First-principles data

HSE12 run on EuPdP (space group P63/mmc), (11-20) surface, 6.2 Å film (remark: doubtful: it includes the strain energy of another functional's geometry) finished: surface energy per unit area = 1.19 J m⁻²
HSE06 run on LaRuIn4 (space group No. 51) finished: computed bandgap = 0.00 eV
DD-r²SCANH run on Ruddlesden–Popper Ba3Sn2O7, chromium substitutional on tin, sublattice concentration 1/4 finished: total spin moment m_s of the cell = 2 Bohr magnetons
r²SCAN+SOC run on Ca2MgAu (space group No. 123), neutral vacancy on the calcium sublattice, supercell of 32 atoms finished: average DOS within approximately ±0.4 eV of the Fermi level = 0.642 states/eV per atom
SOGGA run on ScAuIn (space group No. 194), (10-10) surface plane, 12.4 Å slab finished: average DOS within approximately ±0.2 eV of the Fermi level = 0.630 states/eV per atom
r2SCAN run on Sn3GeS4Se4, sheet finished: valence band maximum below the vacuum level = 6.28 eV
MACE-MPA-0 (machine-learned potential) run on Cr4SnS8 (space group No. 216) finished: ΔH_f = -0.61 eV/atom
HSE06 run on TaPd5Zn4 (space group P4/mmm), neutral Ta vacancy, 40-atom cell, from the pure elements (remark: doubtful: it includes the strain energy of another functional's geometry) finished: defect formation energy = 1.84 eV